Calculated properties

* CaGa₂O₄ in P2₁/m, temperature: 300, carriers: electrons, doping: 19: r2SCAN n-type power factor anisotropy at 300 K (AMSET, best-axis peak over worst-axis value at the same doping) 1.1, zT_max (n-type, 300 K, assumed κ_lat) 0.09, electron deformation potential 5.9 eV, ε_∞ (AMSET input) 3.5, DC dielectric constant specified in the AMSET settings 11.8, polar phonon effective energy ħω_eff 71 meV
* TiAl3-type TaNi₃: PBEsol theoretical E_g 0.00 eV
* Sc₃ZnB₅ in Cmcm: PBEsol G 141 GPa, Young's modulus E 328 GPa
* Tm₃S₄ in C2/m: r2SCAN+rVV10 (remark: 4f moments left out) net magnetization 0.00 Bohr magnetons per atom